At the r²SCAN+rVV10 level, bis(1-dimethylamino-2-methyl-2-propoxo)nickel adsorbed on α-cristobalite SiO2(101) with 4.9 single silanols per nm² (intact molecule, surface coverage 0.61 nm^-2) shows a length of the shortest O-H···O H-bond, measured from the surface H atom to the acceptor of 1.52 angstrom, a largest adsorption-induced change in C-O bond length of 0.023 angstrom, a largest adsorption-induced change in Ni-N bond length of 0.019 angstrom and a largest adsorption-induced change in Ni-O bond length of 0.017 angstrom.